Task: estimate the DFT-HSE06 result for H at an interstitial site complexed with a Ta dopant on a Hf site (H<sub>i</sub>–Ta<sub>Hf</sub>) in monoclinic hafnium(IV) oxide in P2<sub>1</sub>/c, monoclinic (total magnetic moment 1 μB for q = +1 and 0 μB for q = 0, metastable configuration at q = +1) (remark: one charge is never the lowest (negative U); a lower electronic state was found; such energies were too low in their lab check).
Answer: vertical optical transition energy for electron ionization at q = 0 4.97 eV

Task: estimate the r²SCAN on PBEsol geometries result for a random distribution of S on the Ru sublattice of elemental ruthenium (Ru) in P6<sub>3</sub>/mmc, hexagonal (6.2 defects per 100 lattice sites).
Answer: approximate relative contribution of ruthenium to the PDOS at E<sub>F</sub> 99 % and approximate relative contribution of sulfur to the PDOS at E<sub>F</sub> 1 %

Q: What does r²SCAN+rVV10 give for GaN(0001) with 75% of the surface Ga atoms terminated by NH<sub>2</sub> and 25% by NH<sub>3</sub>, after adsorption of 1.9 HCl/nm² (surface unit cell of 1.05 nm²) (remark: a rebuilt layer, which a real surface needn't reach; the polar slab has an unscreened field)?
A: The mean Bader charge (added Cl held by hydrogen bonds alone) is -0.77 e.

Task: estimate the r²SCAN+rVV10 result for an isolated Al atom on a single MoSe<sub>2</sub> layer.
Answer: d<sub>min</sub>(adatom–Se) at the saddle point of the lowest-energy hopping path 2.62 Å, adatom z coordinate at the saddle point of the easiest hop, with the clean surface's topmost atom at z = 0 1.94 Å, Bader charge at the transition state for the most favourable hop 0.86 e and magnitude of the adatom's Hirshfeld spin moment at the transition state of the lowest-barrier hop 0.06 μ_B